Computed values

LAK on r2SCAN geometries gives an O atom (neighbours Ga at 1.85 Å (which has 3 O), Zn at 2.02 Å (6 O), Zn at 2.17 Å (4 O), In at 2.25 Å (5 O); 2.42 Å from the defect) at an O vacancy with one H 2.8 Å away (charge 0; as H on metal; the missing O was bonded to 2 In, 1 Ga and 1 Zn; the metals nearest to the vacant site are In at 1.2 Å, Zn at 1.9 Å, Ga at 2.5 Å, In at 3.2 Å and Zn at 3.4 Å) in amorphous In-Ga-Zn oxide (In:Ga:Zn = 1:3:6) (remark: not checked against measurements; a learned potential made the glass; it may ionize in a larger cell; this form is never the stable one in HSE06) an isotropic ¹⁷O hyperfine coupling of -47.6 MHz, a principal ¹⁷O hyperfine value (smallest in size) of -40.6 MHz, a principal ¹⁷O hyperfine value (middle in size) of -40.7 MHz and a principal ¹⁷O hyperfine value (largest in size) of -61.4 MHz.
LAK on r2SCAN geometries predicts that an O atom (neighbours Ga at 1.81 Å (which has 4 O), In at 2.16 Å (6 O), In at 2.26 Å (6 O); 3.22 Å from the defect) at an O vacancy with one H 3.5 Å away (charge 0; as H on metal; the missing O was bonded to 1 In, 1 Ga and 2 Zn; the metals nearest to the vacant site are Zn at 1.6 Å, Ga at 2.1 Å, Zn at 2.2 Å, Zn at 2.2 Å and Zn at 3.6 Å) in amorphous InGaZnO₄ (remark: not checked against measurements; a learned potential made the glass; this form is never the stable one in HSE06) has an isotropic ¹⁷O hyperfine coupling of -16.2 MHz, a principal ¹⁷O hyperfine value (smallest in size) of -6.0 MHz, a principal ¹⁷O hyperfine value (middle in size) of -6.3 MHz and a principal ¹⁷O hyperfine value (largest in size) of -36.4 MHz.
LAK on r2SCAN geometries predicts that an O atom (neighbours Ga at 1.85 Å (which has 4 O), Zn at 1.87 Å (3 O), Zn at 1.95 Å (4 O); 3.61 Å from the defect) at an O vacancy holding one H (charge 0; as H on metal; the missing O was bonded to 2 Ga and 2 Zn; nearest metals Ga at 1.7 Å, Ga at 1.9 Å, Zn at 2.2 Å, Zn at 2.4 Å and Zn at 3.5 Å) in a-Ga-Zn-O (cation ratio Ga:Zn = 1:1) (remark: not checked against measurements; a learned potential made the glass; this form is never the stable one in HSE06) has an isotropic ¹⁷O hyperfine coupling of -62.7 MHz, a principal ¹⁷O hyperfine value (smallest in size) of -52.2 MHz, a principal ¹⁷O hyperfine value (middle in size) of -52.3 MHz and a principal ¹⁷O hyperfine value (largest in size) of -83.7 MHz.
HSE06 on r2SCAN geometries predicts that an O atom (neighbours Ga at 1.86 Å (which has 5 O), Ga at 1.86 Å (3 O), Zn at 1.99 Å (5 O); 3.25 Å from the defect) at an O vacancy (charge +1; the missing O was bonded to 3 Ga; nearest metals Ga at 1.9 Å, Ga at 2.1 Å, Ga at 2.9 Å, Ga at 3.0 Å and Zn at 3.5 Å) in a-Ga-Zn-O (cation ratio Ga:Zn = 5:1) (remark: not checked against measurements; a learned potential made the glass; this form is never the stable one in HSE06) has an isotropic ¹⁷O hyperfine coupling of -36.8 MHz, a principal ¹⁷O hyperfine value (smallest in size) of -28.4 MHz, a principal ¹⁷O hyperfine value (middle in size) of -28.8 MHz and a principal ¹⁷O hyperfine value (largest in size) of -53.2 MHz.
HSE06 on r2SCAN geometries gives an O atom (neighbours Zn at 1.93 Å (which has 2 O), Zn at 1.94 Å (4 O), Ga at 2.04 Å (4 O), Zn at 2.14 Å (4 O); 2.66 Å from the defect) at an O vacancy holding one H (charge 0; as H on metal; the missing O was bonded to 1 Ga and 3 Zn; nearest metals Ga at 2.0 Å, Zn at 2.0 Å, Zn at 2.5 Å, Zn at 2.5 Å and Zn at 2.8 Å) in a-Ga-Zn-O (cation ratio Ga:Zn = 1:2) (remark: not checked against measurements; a learned potential made the glass; this form is never the stable one in HSE06) an isotropic ¹⁷O hyperfine coupling of -23.1 MHz, a principal ¹⁷O hyperfine value (smallest in size) of -14.5 MHz, a principal ¹⁷O hyperfine value (middle in size) of -14.9 MHz and a principal ¹⁷O hyperfine value (largest in size) of -40.1 MHz.
HSE06 on r2SCAN geometries predicts that an O atom (neighbours Ga at 1.83 Å (which has 3 O), Ga at 1.88 Å (4 O), Zn at 2.17 Å (4 O); 3.16 Å from the defect) at an O vacancy holding one H (charge 0; as H on metal; the missing O was bonded to 2 Ga and 2 Zn; nearest metals Ga at 1.8 Å, Ga at 2.0 Å, Zn at 2.1 Å, Zn at 2.7 Å and Zn at 2.8 Å) in a-Ga-Zn-O (cation ratio Ga:Zn = 2:1) (remark: not checked against measurements; a learned potential made the glass; this form is never the stable one in HSE06) has an isotropic ¹⁷O hyperfine coupling of -53.1 MHz, a principal ¹⁷O hyperfine value (smallest in size) of -46.1 MHz, a principal ¹⁷O hyperfine value (middle in size) of -46.3 MHz and a principal ¹⁷O hyperfine value (largest in size) of -66.9 MHz.
HSE06 on r2SCAN geometries predicts that an O atom (neighbours Ga at 1.80 Å (which has 4 O), Ga at 1.98 Å (5 O), In at 2.19 Å (4 O); 2.37 Å from the defect) at an O vacancy with one H 2.8 Å away (charge 0; as H on metal; the missing O was bonded to 1 In and 2 Ga; the metals nearest to the vacant site are Ga at 2.1 Å, In at 2.2 Å, Ga at 2.6 Å, In at 2.8 Å and Ga at 3.2 Å) in a-In-Ga-O (cation ratio In:Ga = 1:5) (remark: not checked against measurements; a learned potential made the glass; this form is never the stable one in HSE06) has an isotropic ¹⁷O hyperfine coupling of -37.5 MHz, a principal ¹⁷O hyperfine value (smallest in size) of -25.1 MHz, a principal ¹⁷O hyperfine value (middle in size) of -25.2 MHz and a principal ¹⁷O hyperfine value (largest in size) of -62.2 MHz.
LAK on r2SCAN geometries gives an O atom (neighbours Ga at 1.83 Å (which has 3 O), Ga at 1.85 Å (4 O), Ga at 2.19 Å (4 O); 1.78 Å from the defect) at an O vacancy holding one H (charge 0; as H on metal; the missing O was bonded to 3 Ga; nearest metals Ga at 1.6 Å, Ga at 2.2 Å, Ga at 2.6 Å, Ga at 2.8 Å and Ga at 3.1 Å) in a-In-Ga-O (cation ratio In:Ga = 1:2) (remark: not checked against measurements; a learned potential made the glass; this form is never the stable one in HSE06) an isotropic ¹⁷O hyperfine coupling of -55.8 MHz, a principal ¹⁷O hyperfine value (smallest in size) of -39.7 MHz, a principal ¹⁷O hyperfine value (middle in size) of -40.1 MHz and a principal ¹⁷O hyperfine value (largest in size) of -87.5 MHz.
LAK on r2SCAN geometries predicts that an O atom (neighbours Ga at 1.86 Å (which has 3 O), Ga at 1.89 Å (4 O), Ga at 1.93 Å (4 O); 3.22 Å from the defect) at an O vacancy with one H 3.0 Å away (charge 0; as a hydroxyl; the missing O was bonded to 1 In and 2 Ga; the metals nearest to the vacant site are Ga at 1.4 Å, In at 1.7 Å, Ga at 1.7 Å, Ga at 3.3 Å and Ga at 3.4 Å) in a-InGaZnO (In:Ga:Zn = 1:4:1) (remark: not checked against measurements; a learned potential made the glass; it may ionize in a larger cell) has an isotropic ¹⁷O hyperfine coupling of -121 MHz, a principal ¹⁷O hyperfine value (smallest in size) of -114 MHz, a principal ¹⁷O hyperfine value (middle in size) of -115 MHz and a principal ¹⁷O hyperfine value (largest in size) of -134 MHz.
r2SCAN gives an O atom (neighbours Ga at 1.88 Å (which has 4 O), Ga at 1.97 Å (2 O), In at 2.12 Å (5 O), Zn at 2.31 Å (4 O); 2.64 Å from the defect) at an O vacancy holding one H (charge 0; as H on metal; the missing O was bonded to 1 In, 1 Ga and 1 Zn; nearest metals Ga at 2.1 Å, Zn at 2.2 Å, In at 2.5 Å, Zn at 3.0 Å and Zn at 3.5 Å) in amorphous In-Ga-Zn oxide (In:Ga:Zn = 4:2:3) (remark: not checked against measurements; a learned potential made the glass; it may ionize in a larger cell; this form is never the stable one in HSE06) an isotropic ¹⁷O hyperfine coupling of -35.9 MHz, a principal ¹⁷O hyperfine value (smallest in size) of -26.2 MHz, a principal ¹⁷O hyperfine value (middle in size) of -26.8 MHz and a principal ¹⁷O hyperfine value (largest in size) of -54.6 MHz.
HSE06 on r2SCAN geometries predicts that an O atom (neighbours Ga at 1.81 Å (which has 3 O), Ga at 1.88 Å (4 O), Ga at 2.07 Å (4 O); 1.85 Å from the defect) at an O vacancy holding one H (charge 0; as H on metal; the missing O was bonded to 1 In and 2 Ga; nearest metals Ga at 1.7 Å, In at 2.2 Å, Ga at 2.4 Å, Ga at 3.4 Å and Ga at 3.8 Å) in a-InGaZnO (In:Ga:Zn = 2:3:1) (remark: not checked against measurements; a learned potential made the glass; this form is never the stable one in HSE06) has an isotropic ¹⁷O hyperfine coupling of -54.4 MHz, a principal ¹⁷O hyperfine value (smallest in size) of -41.6 MHz, a principal ¹⁷O hyperfine value (middle in size) of -42.5 MHz and a principal ¹⁷O hyperfine value (largest in size) of -79.0 MHz.
LAK on r2SCAN geometries predicts that an O atom (neighbours Ga at 1.83 Å (which has 3 O), Zn at 1.95 Å (4 O), Zn at 2.09 Å (4 O), In at 2.39 Å (5 O); 2.63 Å from the defect) at an O vacancy with one H 4.0 Å away (charge 0; as H on metal; the missing O was bonded to 2 In and 2 Zn; the metals nearest to the vacant site are Ga at 1.8 Å, In at 2.0 Å, Zn at 2.1 Å, Zn at 2.8 Å and Zn at 3.3 Å) in a-InGaZnO (In:Ga:Zn = 1:1:2) (remark: not checked against measurements; a learned potential made the glass; this form is never the stable one in HSE06) has an isotropic ¹⁷O hyperfine coupling of -72.0 MHz, a principal ¹⁷O hyperfine value (smallest in size) of -53.0 MHz, a principal ¹⁷O hyperfine value (middle in size) of -53.0 MHz and a principal ¹⁷O hyperfine value (largest in size) of -109 MHz.
LAK on r2SCAN geometries gives an O atom (neighbours Ga at 1.87 Å (which has 3 O), Zn at 1.92 Å (4 O), Zn at 2.04 Å (5 O), In at 2.43 Å (6 O); 2.78 Å from the defect) at an O vacancy holding one H (charge 0; as H on metal; the missing O was bonded to 1 In, 1 Ga and 1 Zn; nearest metals Zn at 1.7 Å, Ga at 1.8 Å, In at 2.3 Å, Zn at 3.4 Å and Zn at 3.5 Å) in a-InGaZnO (In:Ga:Zn = 5:1:6) (remark: not checked against measurements; a learned potential made the glass; it may ionize in a larger cell; this form is never the stable one in HSE06) an isotropic ¹⁷O hyperfine coupling of -37.9 MHz, a principal ¹⁷O hyperfine value (smallest in size) of -26.7 MHz, a principal ¹⁷O hyperfine value (middle in size) of -27.3 MHz and a principal ¹⁷O hyperfine value (largest in size) of -59.6 MHz.
HSE06 on r2SCAN geometries predicts that an O atom (neighbours In at 2.11 Å (which has 4 O), In at 2.11 Å (5 O), In at 2.24 Å (5 O); 2.19 Å from the defect) at an O vacancy with one H 3.5 Å away (charge 0; as H on metal; the missing O was bonded to 2 In, 1 Ga and 1 Zn; the metals nearest to the vacant site are Zn at 1.9 Å, In at 1.9 Å, Zn at 2.7 Å, In at 2.7 Å and In at 3.5 Å) in amorphous In-Ga-Zn oxide (In:Ga:Zn = 4:1:1) (remark: not checked against measurements; a learned potential made the glass; it may ionize in a larger cell; this form is never the stable one in HSE06) has an isotropic ¹⁷O hyperfine coupling of -58.8 MHz, a principal ¹⁷O hyperfine value (smallest in size) of -39.2 MHz, a principal ¹⁷O hyperfine value (middle in size) of -39.8 MHz and a principal ¹⁷O hyperfine value (largest in size) of -97.4 MHz.
LAK on r2SCAN geometries predicts that an O atom (neighbours Zn at 1.90 Å (which has 2 O), Zn at 2.00 Å (4 O), Zn at 2.07 Å (4 O), In at 2.12 Å (5 O); 2.78 Å from the defect) at an O vacancy holding one H (charge 0; as H on metal; the missing O was bonded to 1 In and 3 Zn; nearest metals Zn at 2.0 Å, Zn at 2.3 Å, Zn at 2.3 Å, In at 2.4 Å and Zn at 2.7 Å) in a-In-Zn-O (cation ratio In:Zn = 1:2) (remark: not checked against measurements; a learned potential made the glass; it may ionize in a larger cell; this form is never the stable one in HSE06) has an isotropic ¹⁷O hyperfine coupling of -74.0 MHz, a principal ¹⁷O hyperfine value (smallest in size) of -60.0 MHz, a principal ¹⁷O hyperfine value (middle in size) of -60.0 MHz and a principal ¹⁷O hyperfine value (largest in size) of -101 MHz.
HSE06 on r2SCAN geometries gives an O atom (neighbours Zn at 1.92 Å (which has 4 O), Zn at 1.93 Å (4 O), Zn at 2.00 Å (4 O), Zn at 2.03 Å (3 O); 6.33 Å from the defect) at an O vacancy holding one H (charge 0; as H on metal; the missing O was bonded to 2 Ga and 1 Zn; nearest metals Ga at 1.9 Å, Ga at 2.1 Å, Zn at 2.5 Å, Zn at 2.8 Å and Zn at 2.8 Å) in amorphous Ga-Zn oxide (Ga:Zn = 1:5) (remark: not checked against measurements; a learned potential made the glass; it may ionize in a larger cell; this form is never the stable one in HSE06) an isotropic ¹⁷O hyperfine coupling of -72.5 MHz, a principal ¹⁷O hyperfine value (smallest in size) of -64.4 MHz, a principal ¹⁷O hyperfine value (middle in size) of -64.9 MHz and a principal ¹⁷O hyperfine value (largest in size) of -88.3 MHz.